DFT results

crystal  space group  theory  remark  E_f [eV/atom]  measured
orthorhombic Co3Nb2Ni3  No. 21  r²SCAN  -  -0.13  -
tetragonal magnesium indium selenide  No. 111  PET-OMAD-S (machine-learned potential)  -  -0.71  -
orthorhombic As4Mn5Sb  No. 71  PBEsol  -  0.04  -
monoclinic Ga2SnTe4  No. 12  PBEsol  -  -0.18  -
zirconium tin carbide MAX phase  No. 194  PBEsol  -  -0.90  -
orthorhombic AgAuBaS2  No. 67  r²SCAN+SOC  -  -1.06  -
rhombohedral copper indium telluride  No. 160  r²SCAN-L  doubtful: it includes the strain energy of another functional's geometry  -0.29  CuInTe2 (I-42d): formation enthalpy -107.1 kJ/mol
trigonal Cu2MgPd3  No. 164  r²SCAN  -  -0.19  -
orthorhombic AlGaInP3  No. 25  PET-OMat-S (machine-learned potential)  -  -0.41  -
rhombohedral CaSnTe2  No. 166  r²SCAN  -  -1.04  -
orthorhombic NVZr2  No. 71  mBEEF  -  -0.85  -
trigonal AsO6SbSr  No. 149  HSE06  doubtful: it includes the strain energy of another functional's geometry  -1.86  -